transition-state theory on ωB97M-V//r²SCAN+rVV10 run on amorphous SiO2 with 4.1 OH/nm², reaction O-[C8H11O2Si]* + HfCp(NMe2)3 → O-Hf(C5H5)(NMe2)2* + [C8H11O2Si]NMe2 (HfCp(NMe2)3 = (cyclopentadienyl)tris(dimethylamido)hafnium) at a full inhibitor layer of trimethoxy(phenyl)silane (bound by SiPh(OMe)3 + H* → SiC8H11O2* + CH4O; 2.1 per nm²), less one molecule per cell,, cell footprint 1.45 nm², gas pressure set to 10 Pa (remark: not checked against measurements; an unconfirmed saddle; one patch of a glass that a learned potential made; the reference layer relaxed to a lower form; the slab has a lower form; with estimated vibrations) finished: log10 of the first-order rate constant for reaction of the adsorbed species, in s⁻¹, at 250 °C = -3.5
transition-state theory on optB88-vdW//r²SCAN+rVV10 run on a-Si3N4 with an areal density of 4.3 per nm² for NH2 and 4.3 per nm² for NH, reaction [C5H7O2]* + HfCpCl3 → Cl* + [C5H7O2]Hf(C5H5)Cl2 (HfCpCl3 = trichloro(cyclopentadienyl)hafnium) at a full inhibitor layer of acetylacetone (enol) (bound by Hacac + NH2* → C5H7O2* + NH3; 3.4 per nm²), less one molecule per cell,, cell footprint 1.16 nm², gas pressure set to 10 Pa (remark: not checked against measurements; its edge-sharing tetrahedra may be unusually reactive; one patch of a glass that a learned potential made; the slab has a lower form; with estimated vibrations) finished: log10 of the first-order rate constant for reaction of the adsorbed species, in s⁻¹, at 250 °C = -9.2